Calculated properties

[strained cells' stresses (r²SCAN)] Ba4Bi2O (I4mm, No. 107): longitudinal modulus used as AMSET input = 58 GPa
[strained cells' stresses (r²SCAN+rVV10)] CdSbP (C2, No. 5): longitudinal modulus used as AMSET input = 70 GPa
[strained cells' stresses (r²SCAN+D4)] As4Te3Se3 (R3m, No. 160): longitudinal modulus used as AMSET input = 62 GPa
[strained cells' stresses (r²SCAN+rVV10)] SrTe2 (I4/mcm, No. 140): longitudinal modulus used as AMSET input = 66 GPa
[r²SCAN] Lu6UO12 (R-3), temperature: 900, carriers: electrons, doping: 19: longitudinal modulus used as AMSET input = 239 GPa
[strained cells' stresses (r²SCAN+rVV10)] MgCd2Se3 (Imm2, No. 44): longitudinal modulus used as AMSET input = 73 GPa
[strained cells' stresses (r²SCAN+rVV10)] IrTe6Br3 (R-3c): longitudinal modulus used as AMSET input = 37 GPa
[strained cells' stresses (r²SCAN)] Zn2HfO4 (C2/m, No. 12): longitudinal modulus used as AMSET input = 175 GPa
[strained cells' stresses (r²SCAN)] Cu2AlBSe4 (I-4, No. 82): longitudinal modulus used as AMSET input = 136 GPa
[strained cells' stresses (r²SCAN+rVV10)] Cu3TaTe2Se2 (Cmm2, No. 35): longitudinal modulus used as AMSET input = 74 GPa
[strained cells' stresses (r²SCAN)] Ag2HgGeS4 (Pc): longitudinal modulus used as AMSET input = 77 GPa
[strained cells' stresses (r²SCAN)] CdIn2GeN4 (Pmn21), temperature: 300, bands: hse06, carriers: holes, doping: 19: longitudinal modulus used as AMSET input = 237 GPa